With r2SCAN on r2SCAN+rVV10 geometries, we obtain for a C atom (bonded to H, 2 C and Co; one of 5 alike) of intact adsorbed CoCp(CO)2 on bare monoclinic-phase HfO$_2$ (001) substrate (at a coverage of 0.95/nm²) (remark: the surface is metastable, as it has a lower form; a bond of the surface opens; less sure, as electrons probably drifted into a level that the hole pulls down) a Bader charge of C with the core hole (hole charge included) of -1.26 e and an adsorbate's uptake of Bader electrons in response to core ionisation (overstates the charge transfer) of 0.28.